Compound & Symmetry & Functional & Intrinsic Seebeck coefficient along the second most conductive axis at 900 K [uV/K] \\
\hline
SrSnS2 & P2_1/c & HSE06+SOC & 205 \\